crystal, case, functional, remark, result
"near-interface O vacancy with 2 N substituted for 2 O beside it, for amorphous SiO2 on amorphous InGaZnO4", at a depth of 1.3 Å in amorphous InGaZnO4 from interface 1, TASK, one site in one model; a metastable level in HSE06; the glass itself may hold the carrier; includes a wider rearrangement of the stack; an unsure charge correction; the same calculation in HSE06 missed its lab check, Fermi level above the amorphous InGaZnO4 VBM at which charge states +2 and +1 have equal formation energy 0.96 eV
"Sn replacing Ga, plus added H, near the interface of an amorphous Al2O3 layer on amorphous InGaZnO4", at a depth of 2.5 Å in amorphous InGaZnO4 from interface 1, HSE06 hybrid DFT, one site in one model; one charge is only metastable; the glass itself may hold the carrier; includes a wider rearrangement of the stack; this method missed its lab check, Fermi level above the amorphous InGaZnO4 VBM at which charge states +2 and 0 have equal formation energy 3.41 eV